Crystal & Symmetry & Method & Result \\
\hline
Sr5PbTe6 & C2/m & r2SCAN+rVV10 & hole effective mass at 18° from the c* axis 1.0 m_0; b-axis hole mass m$_h$,b 1.1 m_0; hole effective mass at 18° from the a axis 1.1 m_0 \\
Ti$_4$WMn$_5$ & #123 & r2SCAN & shear modulus of elasticity 86.3 GPa; Young's modulus (Y) 218 GPa; lateral contraction ratio ν 0.26; calculated density 8.06 g cm⁻³; hydrostatic bulk modulus 154 GPa; universal elastic anisotropy index 0.36 \\
V$_7$Co & #139 & r2SCAN & avg. Bader charge (V) 0.19 e; avg. Bader charge (Co) -1.32 e \\
trigonal Cl6 Cs1 Li1 Pa1 & #163 & HSE06 & calculated lowest direct bandgap 3.46 eV \\
SrLaCuSe3 & Pnma & r2SCAN+rVV10 & 5d orbital population per La atom (occupied states) 1.8; 4f orbital population per La atom (occupied states) 0.2; barycentre of the filled part of the La 4f band referenced to the valence band edge E$_v$ -1.73 eV; 3d orbital population per Cu atom (occupied states) 9.7; barycentre of the filled part of the Cu 3d band referenced to the valence band edge E$_v$ -1.87 eV; 4p orbital population per Se atom (occupied states) 4.9 \\
Sc$_2$RhGe & #11 & r2SCAN & 3d orbital population per Sc atom (occupied states) 1.8; occupied Sc 3d band centre relative to E$_F$ -2.03 eV; 4d orbital population per Rh atom (occupied states) 8.4; occupied Rh 4d band centre relative to E$_F$ -2.58 eV; 4s orbital population per Ge atom (occupied states) 1.5; occupied Ge 4s band centre relative to E$_F$ -8.87 eV \\
AgSc$_2$PuO$_8$ & #12 & r2SCAN shifted to the HSE06 gap & calculated blueshift of the absorption onset from the bandgap 0.66 eV; direct absorption edge (α = 10 μm⁻¹) 3.05 eV; direct absorption coefficient at 589 nm 0.00 per μm; maximum theoretical PV efficiency for a 0.5-micrometer-thick absorber (direct absorption only) 8.6 % \\
Pb$_2$HgS$_2$I$_2$ & #12 & r2SCAN shifted to the HSE06 gap+SOC & refractive index (589 nm, 8° from c) 2.98; refractive index at 589 nm nearly normal to the bc plane 3.07; RI at 589 nm (along b) 3.14 \\
Y2MnRh4As3 & P-4m2 & r2SCAN & Rh–As nearest-neighbor distance 2.36 Å; Mn–Rh nearest-neighbor distance 2.47 Å; Y–As nearest-neighbor distance 3.10 Å \\
MgAu2Zn4 & R-3m & r2SCAN & ΔH$_f$ -0.3 eV atom⁻¹ \\
Mn$_2$CrVTe$_6$ & #146 & r2SCAN+rVV10 & shear modulus of elasticity 27.1 GPa; Young's modulus (Y) 70.3 GPa; lateral contraction ratio ν 0.30; calculated density 6.38 g cm⁻³; hydrostatic bulk modulus 58.1 GPa; universal elastic anisotropy index 0.22 \\
Am(BF$_4$)$_3$ & #176 & r2SCAN & americium site moment 5.52 μ_B \\
GaHfSe & #129 & r2SCAN & ε″ (interband, 0.5 eV) 12; ε″ (interband, 0.75 eV) 8.2; ε″ (interband, 1 eV) 7.3; ε″ (interband, 1.25 eV) 12; ε″ (interband, 1.5 eV) 9.0; ε″ (interband, 2 eV) 11 \\
YSiTe3 & P-31m & r2SCAN+rVV10 & m$_e$* 0.49 m_0 \\
Sr2CuGe2Si & Fmmm & r2SCAN & modulus of the germanium nuclear quadrupole coupling e²Qq/h 28.8 MHz; highest NQR transition frequency for Ge 4.78 MHz; electric field gradient (EFG) V$_{zz}$ at silicon nuclei 2.65 ×10²¹ V/m²; η$_Q$(Si) 0.05 \\
BaHfF6 & R-3m & r2SCAN & basal-plane hole effective mass 2.4 m_0; c-axis hole effective mass 14 m_0 \\
Gd3AlCrS7 & P1 & r2SCAN & opposite-spin valence band edge below the VBM 0.01 eV; onset of opposite-spin states above the bottom of the conduction band 0.01 eV \\
Mg$_6$In$_5$Bi & #71 & r2SCAN & spectral width of the hyperbolic regime 0.00 eV; mean interband ε″ (800–2500 nm) 46 \\
CsPuBS$_4$ & #2 & HSE06 & calculated bandgap 1.3 eV \\
Sn2SiS4 & Cm & r2SCAN+rVV10 & Bader volume averaged over Sn sites 23.6 Å³; Bader volume averaged over Si sites 5.8 Å³; Bader volume averaged over S sites 29.4 Å³ \\
CaPb(BO$_3$)$_2$ & #148 & r2SCAN & valence-band separation E$_{v1}$ − E$_{v2}$ 0.06 eV \\
Pa(SO$_4$)$_2$I & #164 & r2SCAN & electron effective mass in the ab plane 26 m_0; electron effective mass along the c axis 1.9 m_0 \\
SrPtGa3 & Cmcm & r2SCAN & Sr 4d contribution to N(E$_F$) in states per eV per Sr atom 0.25; Pt 5d contribution to N(E$_F$) in states per eV per Pt atom 0.19; Ga 4s contribution to N(E$_F$) in states per eV per Ga atom 0.034; Ga 4p contribution to N(E$_F$) in states per eV per Ga atom 0.22 \\
Li$_4$PdGeO$_6$ & #5 & r2SCAN shifted to the HSE06 gap & direct absorption edge (α = 1 μm⁻¹) 3.98 eV; calculated blueshift of the absorption onset from the bandgap 0.27 eV; direct absorption edge (α = 10 μm⁻¹) 4.06 eV; direct absorption coefficient at 589 nm 0.00 per μm; maximum theoretical PV efficiency for a 0.5-micrometer-thick absorber (direct absorption only) 0.0 % \\
Mg$_2$MnPuO$_6$ & #146 & r2SCAN+U & net spin moment 0.7 Bohr magnetons per atom \\
LaMg$_3$Ir & #11 & r2SCAN & avg. Bader charge (La) 1.26 e; avg. Bader charge (Mg) 0.72 e; avg. Bader charge (Ir) -3.43 e \\
CuAgAu$_2$ & #123 & r2SCAN & Cu 3d contribution to N(E$_F$) in states per eV per Cu atom 0.081; Ag 4d contribution to N(E$_F$) in states per eV per Ag atom 0.046; Au 5d contribution to N(E$_F$) in states per eV per Au atom 0.087 \\
LaPdAuAl2 & P4/nmm & r2SCAN & ΔH$_f$ -0.8 eV atom⁻¹ \\
LiNpO$_2$(AsO$_4$) & #2 & HSE06 & calculated bandgap 3.8 eV \\
ScPdAgAu & #119 & r2SCAN & reflectivity for light of wavelength 450 nm 52 %; reflectivity for light of wavelength 550 nm 47 %; reflectivity for light of wavelength 633 nm 49 %; reflectivity for light of wavelength 650 nm 50 % \\
Zr$_3$Co$_4$Ga$_2$ & #12 & r2SCAN & electric field gradient (EFG) V$_{zz}$ at gallium nuclei 10.8 ×10²¹ V/m²; η$_Q$(Ga) 0.25; modulus of the gallium nuclear quadrupole coupling e²Qq/h 44.8 MHz; highest NQR transition frequency for Ga 22.6 MHz \\
Ba$_2$Mg$_2$Ga & #15 & r2SCAN & single-crystal elastic constant C44 15.4 GPa; single-crystal elastic constant C55 17.9 GPa; single-crystal elastic constant C66 9.7 GPa; single-crystal elastic constant C15 -3.8 GPa; single-crystal elastic constant C25 5.2 GPa; single-crystal elastic constant C35 -0.9 GPa \\